Calculated properties

crystal; symmetry; theory; bulk modulus B0 [GPa]
AgAlTeSe; Pm, monoclinic; PET-MAD-S 1.6 (machine-learned potential); 45
Ba2GaSbO6; Fm-3m, cubic; PET-OMAD-S (machine-learned potential); 146
ScTaP2; R-3m, rhombohedral; DFT (PBEsol); 146
ZnPd2Al4; Cmmm, orthorhombic; DFT (PBEsol); 126
NaIrS2; P-3m1, trigonal; GAM; 69
Ge2HfO4; P42/mbc; MACE-MPA-0 (machine-learned potential); 53
Ga3TeSe2; Cm, monoclinic; HSE06+D3(BJ); 35
Ta2V2CN3; Pmm2, orthorhombic; MACE-MPA-0 (machine-learned potential); 335